Calculations on EuNi2GaSi (I4mm) with PET-OMat-S (machine-learned potential) yield an E_f of -0.58 eV per atom.